Computed values

compound; space group; theory; remark; result
RbPd2Se3; #166; optB86b-vdW; -; net magnetic moment μ 0.00 μB per atom
C15 YRh2; -; GGA-PBEsol; -; 300 K nanowire resistivity for a square cross section 8 nm on a side 45.1 μΩ cm
CaAlGe; #194; anisotropic Eliashberg theory in PBEsol; -; superconducting critical temperature Tc (anisotropic Migdal–Eliashberg) 0.0 K
CsSnI3; #127; r²SCAN; -; r2SCAN starting-point direct band gap 0.49 eV
Hg3SbS4Cl; #160; r2SCAN+rVV10; -; net magnetic moment μ 0.00 μB per atom
Zn2(SO4)S; #9; r²SCAN; -; net magnetic moment μ 0.00 μB per atom
HfSe3; #11; r2SCAN+D4; -; "conduction-band density of states effective mass 2.15 m_0; closest approach in energy of the next band to the lowest conduction band in the vicinity of the CBM 0.15 eV; lightest principal electron mass 0.14 m_0; electron effective mass in the heaviest direction 8.03 m_0; energy separation to the next conduction band at the CBM 0.29 eV; hole density-of-states effective mass 2.13 m_0"
Ba2HfO4; #139; r2SCAN, of the electrons alone, at long wavelengths; -; "refraction index 2.018; birefringence 0.026"
SnGeTeI2; P3m1; r2SCAN+rVV10; -; "ρ 5.53 g/cm3; energy relative to competing phases 53 meV atom⁻¹; atomization energy per atom 2.88 eV/atom"
LiPbSeBr; #129; r²SCAN; -; "energy separation to the next band at the valence band maximum 0.58 eV; closest approach in energy of the next band to the lowest conduction band in the vicinity of the CBM 0.00 eV; minimum VB1–VB2 splitting over states near the VBM 0.20 eV; r2SCAN mean effective mass m* of the heavier carrier type 0.24 m_0"
KGeClF2; P21/m; HSE; -; computed band gap 4.67 eV
Lu2MgSe4; #10; HSE; -; computed band gap 1.98 eV
ScMo2Zn5C2; R-3m; r2SCAN+rVV10, from the Fermi surface; -; average Drude plasma frequency 5.20 eV
Na3LuI6; #5; r2SCAN+rVV10; -; E_form -1.49 eV/atom
CaLaPdH5; #107; r²SCAN; -; volume 11.8 A^3/atom
ZrP2; #62; r2SCAN, for the best-conducting or the mean polarisation; above a zero of ε1 at 0.36 eV that is too damped to count; lowest plasmon energy ħω_p (highest-conductivity or averaged polarization) 19.50 eV
LiLuTl2; #225; isotropic Eliashberg theory in PBEsol; -; isotropic Migdal–Eliashberg critical temperature 0.0 K
Sc5Pt2; #72; r²SCAN; -; volume 20.5 A^3/atom
BiTa2S4; #166; GGA-PBEsol; -; net magnetic moment μ 0.00 μB per atom
Bi2IBr; C2/m; r2SCAN+rVV10; -; volume 36.5 A^3/atom
Pa2Pd3Ge4; #2; r²SCAN; -; net magnetic moment μ 0.00 μB per atom
TlZnMoO4(OH); P212121; r²SCAN; -; E_form -1.68 eV/atom
La3Cr2N6; #139; r²SCAN; -; E_form -1.19 eV/atom
CsTlCl2; #225; DD-r2SCANH with spin-orbit coupling; -; computed band gap 5.70 eV
CsCuO2; #63; r²SCAN; -; net magnetic moment μ 0.00 μB per atom
PbBi4Te7; #164; rev-vdW-DF2; -; volume 34.8 A^3/atom
Pd3B; #62; r²SCAN; -; E_form -0.27 eV/atom
MgTl2Bi; #123; r²SCAN; -; net magnetic moment μ 0.00 μB per atom
RbH2PO2; #44; HSE; -; net magnetic moment μ 0.00 μB per atom
Pd2CdZn; #65; r²SCAN; -; "ρ 10.45 g/cm3; atomization energy per atom 3.16 eV/atom; DOS at the Fermi level 0.208 per eV per atom"
Rb3TeO3F3; R3; r²SCAN; -; "maximum electromechanical coupling coefficient k_t² 5.2 %; piezoelectric charge coefficient d33 along the direction of its maximum 15.2 pC/N; largest e33 over all crystal orientations 0.39 C/m²; largest thin-film transverse piezoelectric coefficient e31,f 0.36 C/m²; maximum longitudinal piezoelectric voltage coefficient 209.1 mV m/N; hydrostatic piezoelectric coefficient dh 6.0 pC/N"
InSiSe3; #148; r2SCAN+rVV10; -; computed band gap 1.29 eV